First-principles data

When orthorhombic La3GaO6 [Cmc21] is calculated with r2SCAN, the heat capacity per unit mass at constant volume and 298 K is 0.355 kJ/(kg K). When triclinic SrMoF6 [P-1] is calculated with r²SCAN+U, the heat capacity per unit mass at constant volume and 298 K is 0.566 kJ/(kg K). We ran r²SCAN+U on orthorhombic MgNi2O3 [Immm] and found that its heat capacity per unit mass at constant volume and 298 K is 0.616 kJ/(kg K). We ran r²SCAN+rVV10 on monoclinic LaCuTe2 [P2/m] and found that its heat capacity per unit mass at constant volume and 298 K is 0.213 kJ/(kg K). When monoclinic Ni2Mn3O8 [C2/m] is calculated with r²SCAN+U, the heat capacity per unit mass at constant volume and 298 K is 0.560 kJ/(kg K). When tetragonal NiCo2F6 [P42/mnm] is calculated with r²SCAN+U, the heat capacity per unit mass at constant volume and 298 K is 0.654 kJ/(kg K). We ran r²SCAN+U on rhombohedral ScIn2VO6 [R3] and found that its heat capacity per unit mass at constant volume and 298 K is 0.464 kJ/(kg K). When tetragonal ZnInGaSe4 [I-4] is calculated with r²SCAN+rVV10, the heat capacity per unit mass at constant volume and 298 K is 0.293 kJ/(kg K).